First-principles data

With HSE06, we obtain for Fe3Nb(PO4)6 in R3 a size of the largest magnetic moment inside any iron atomic sphere of 4.10 μ_B and a size of the largest magnetic moment inside any oxygen atomic sphere of 0.29 μ_B. Calculations on V₃Ni₄Pt in I4/mmm, #139 with r2SCAN yield a total DOS at the Fermi energy calculated with SOC of 0.90 per eV per atom and a cohesive energy including spin-orbit coupling of 4.91 eV/atom.